Simulation summary

Cd5S3Se2 in R3m; DFT (PBEsol); unit-cell parameter a 4.195 angstrom; lattice parameter c 51.47 angstrom; ρ 5.184 g/cm3; mean nearest-neighbour distance 2.547 angstrom; shortest interatomic distance 2.522 angstrom
CuGaSSe in Cc, (010) surface, 7.7 Å film; DFT (PBEsol); E_vac − E_CBM 4.05 eV
YLuSi2O7 in C2; r2SCAN meta-GGA; cell volume per atom 12.8 Å³/atom
ordered Hf0.5Zr0.5SSe in P3m1, point defect Cl_S (next to 3 Hf), under +1% of biaxial strain in the (0001) plane, 1 in 8; PBE+D3(BJ); calculated maximum bandgap in the neighbourhood of the Fermi energy 0.364 eV; calculated HOMO-LUMO gap 0.000 eV